Task: estimate the DFT-r2SCAN result for cubic LuVF6 (space group Fm-3m) (remark: doubtful: the average over energy may be far from the value at the Fermi level itself, and can even change the other way).
Answer: density of states within about 0.2 eV of the Fermi level 0.940 states/eV per atom

Task: estimate the DFT-PBEsol result for tetragonal TiNi4Al5 (space group P4/mmm) (-2% biaxial strain in the (001) plane).
Answer: density of states within about 0.2 eV of the Fermi level 0.508 states/eV per atom, energy relative to the unstrained cell 6.634 meV/atom and mean in-plane stress, positive in tension -3.574 GPa

Q: What does rev-vdW-DF2 give for tetragonal Ca3Ag2Ga (space group P4/mmm) (-2% biaxial strain in the (100) plane)?
A: The density of states within about 0.2 eV of the Fermi level is 0.626 states/eV per atom.

Task: estimate the DFT (LDA) result for Pt3TeSe3S2 (space group Cm) (-3% biaxial strain in the (010) plane).
Answer: density of states within about 0.2 eV of the Fermi level 0.226 states/eV per atom

Task: estimate the WC result for tetragonal FeTi2BiO6 (space group I4mm) (on the lattice of ScTi2BiO6).
Answer: density of states within about 0.2 eV of the Fermi level 0.580 states/eV per atom, spin polarisation near the Fermi level -20.88 % and largest spin moment on one atom 3.473 μB

Task: estimate the MS-B86bl result for orthorhombic Ti3Rh2Cu2Al (space group Pmm2).
Answer: density of states within about 0.2 eV of the Fermi level 0.866 states/eV per atom

Q: What does DFT-PBEsol give for trigonal FeCoAl (space group P3m1)?
A: The density of states within about 0.2 eV of the Fermi level is 0.636 states/eV per atom, the spin polarisation near the Fermi level is 4.17 %, the largest spin moment on one atom is 2.470 μB, the magnetocrystalline anisotropy (positive for an easy axis) is 0.030 meV/atom, the magnetocrystalline anisotropy per volume (positive for an easy axis) is 0.433 MJ/m³ and the orbital moment of the most magnetic element is 0.021 μB.

Task: estimate the r2SCAN+rVV10 result for Ta7Mo (space group I4/mmm) (+1.5% biaxial strain in the (001) plane).
Answer: density of states within about 0.2 eV of the Fermi level 1.142 states/eV per atom

Task: estimate the DFT-PBEsol result for cubic CoIr3 (space group Pm-3m) (+2.4% biaxial strain in the (001) plane).
Answer: density of states within about 0.2 eV of the Fermi level 1.499 states/eV per atom, mean Fermi velocity 3.822 10⁵ m/s, energy relative to the unstrained cell 26.96 meV/atom and mean in-plane stress, positive in tension 13.05 GPa

Q: What does DFT-HSE06 give for tetragonal CuHf2Sb3 (space group P-4m2) (remark: doubtful: the k-mesh, or the interpolation on it, may be too coarse)?
A: The density of states within about 0.2 eV of the Fermi level is 0.342 states/eV per atom.

Q: What does SCAN give for Cu3Se2 (space group R32)?
A: The density of states within about 0.2 eV of the Fermi level is 0.850 states/eV per atom.

Task: estimate the DFT-r2SCAN result for Co2RhNi2Al5 (space group Amm2) (+1% biaxial strain in the (010) plane, other dimensions held) (remark: doubtful: the k-mesh, or the interpolation on it, may be too coarse).
Answer: density of states within about 0.2 eV of the Fermi level 0.515 states/eV per atom

Task: estimate the DFT-r2SCAN result for monoclinic SrNiCuAu (space group Pm) (+1% biaxial strain in the (100) plane, other dimensions held).
Answer: density of states within about 0.2 eV of the Fermi level 0.468 states/eV per atom, energy relative to the unstrained cell 1.929 meV/atom and mean in-plane stress, positive in tension 1.584 GPa

Task: estimate the WC result for monoclinic Hf2PtNiSi4 (space group Pm).
Answer: density of states within about 0.2 eV of the Fermi level 0.279 states/eV per atom

Q: What does SCAN give for trigonal Os2Co3Ge (space group P-3m1)?
A: The density of states within about 0.2 eV of the Fermi level is 0.868 states/eV per atom, the spin polarisation near the Fermi level is -28.74 % and the largest spin moment on one atom is 1.568 μB.

Q: What does DFT-r2SCAN give for orthorhombic WMoRuCu (space group Pmm2) (at 5 GPa)?
A: The density of states within about 0.2 eV of the Fermi level is 0.696 states/eV per atom and the mean Fermi velocity is 4.237 10⁵ m/s.